Calculated properties

## Ba3InSe4Cl in I4/mcm, neutral Ba vacancy (14-fold site), 36-atom cell
DFT-r2SCAN results
M_tot per cell: 1.999 Bohr magnetons
maximum spin magnetic moment on a single atom: 0.122 Bohr magnetons

## ordered SnS₁.₅Te₀.₅, substitutional Bi on the Sn site (BiSn) (next to 4 S and 2 Te) in a sheet, substituted fraction x = 1/12
HISS results
remark: doubtful
M_tot per cell: 1 Bohr magnetons

## MnCoSi2 in P4/mmm
DFT-r2SCAN results
cell parameter a: 3.848 Å
unit cell dimension c: 2.796 Å

## O2 Zn1 in Pa-3, substitutional Pb on the Zn site (PbZn), substituted fraction x = 1/16
DFT-HSE06 results
cell parameter a: 4.946 Å
mean dopant-site bond length (CN = 6): 2.432 Å
relative change in mean atomic volume: 3.744 %

## MgCdTe2 in C2/m, (010) surface, 4.2 Å film
PET-MAD-S 1.6 (machine-learned potential) results
surface energy σ: 0.3 J/m2

## Cu2 Nb3 in I4/mmm, (1 1 0) surface plane, film 9.2 angstroms in thickness
MVS results
work function φ: 4.7 eV

## Al1 Ga1 In1 Sb3 in Cm, neutral Ga-on-In antisite defect (GaIn), pure-element reservoirs, 36-atom supercell
DFT-r2SCAN results
E_f: 0.1 eV

## ordered CaGe₀.₅Si₀.₅N₂ in I-4, substitutional Bi on the Si site (BiSi), substituted fraction x = 1/4
DFT-HSE06 results
theoretical maximum gap around the Fermi energy: 1.396 eV
theoretical gap between the highest occupied and lowest unoccupied levels: 0.987 eV
M_tot per cell: 1 Bohr magnetons
maximum spin magnetic moment on a single atom: 0.167 Bohr magnetons

## Zr3AlC2 MAX phase in P63/mmc, Ga substituting for Al, 1 in 6
r²SCAN+D3(BJ)-ATM results
substitution energy: -0.3 eV

## ordered Zr₀.₅Ti₀.₅B₂ in P6/mmm, (11-20) surface plane, film 9.3 angstroms in thickness
BLYP results
electronic density of states near the Fermi level (within about 0.2 eV): 0.494 states/eV per atom

## Ag1 Pd2 Sc2 in P4/mbm, (1 0 0) surface plane, film 11.0 angstroms in thickness
DFT-HSE06 results
remark: doubtful: it includes the strain energy of another functional's geometry
surface energy σ: 1.4 J/m2

## Au2In2SnBi in R3m, (11-20) surface, 9.3 Å film
DFT-r2SCAN results
mean nearest-neighbour (NN) spacing: 2.816 Å
film thickness (nucleus to nucleus): 7.177 Å
closest atom–atom distance: 2.736 Å

## Cl1 Gd1 O3 Se1 in Pnma, (0 1 0) surface plane, film 10.5 angstroms in thickness
BEEF-vdW results
remark: doubtful: it includes the strain energy of another functional's geometry
surface energy σ: 0.4 J/m2

## As4 Zr7 in P-1, substitutional Bi on the As site (BiAs) (site 4 of 4), substituted fraction x = 1/16
rMS-RPBEl results
remark: doubtful: it includes the strain energy of another functional's geometry
substitution energy: 2.1 eV

## F6 W1 Zn1 in R-3, neutral vacancy on the Zn sublattice (VZn), 32 atoms/cell
r²SCAN+SOC results
electronic density of states near the Fermi level (within about 0.4 eV): 0.530 states/eV per atom

## Co1 Ge1 in Pnma, (0 0 1) surface plane, film 6.0 angstroms in thickness
r²SCAN+rVV10 results
surface energy σ: 2.3 J/m2

## O4 Sc1 Ta1 in Pnc2
DD-RSH-CAM results
theoretical bandgap energy: 6.1 eV

## MgCu2SiSe3Te in Cm, (010) surface, 8.2 Å film
HISS results
remark: doubtful: it includes the strain energy of another functional's geometry
surface energy σ: 0.5 J/m2

## Pb7 S8 Sn1 in P4/mmm, substitutional As on the S site (AsS) (site 3 of 4), substituted fraction x = 1/16
DFT (LDA) results
theoretical gap between the highest occupied and lowest unoccupied levels: 0.000 eV

## Be1 S5 Zn4 in R3m
DFT-PBEsol results
directional harmonic mean hole mass ⟨1/mh*⟩⁻¹: 0.417 m₀
GH: 37.48 GPa
Hill-averaged Young's modulus: 97.53 GPa
C11: 136.8 GPa
C12: 55.70 GPa

## Cu2 In1 Mg1 in Fm-3m, (1 1 0) surface plane, film 6.6 angstroms in thickness
PET-OMat-S (machine-learned potential) results
surface energy σ: 0.9 J/m2

## V4Rh4Co in I4/mmm, Cu substituting for Rh, 1 in 12
r²SCAN+SOC results
remark: doubtful: it includes the strain energy of another functional's geometry
substitution energy: 1.0 eV

## ordered Si₀.₅Sn₀.₅ in Pm, substitutional Bi on the Sn site (BiSn) (site 3 of 6), substituted fraction x = 1/12
r²SCAN+SOC results
remark: doubtful
substitution energy: 0.8 eV

## Ba1 Na2 Se4 Si1 in I-42m, (1 0 0) surface plane, film 7.4 angstroms in thickness
DFT-HSE06 results
surface energy σ: 0.3 J/m2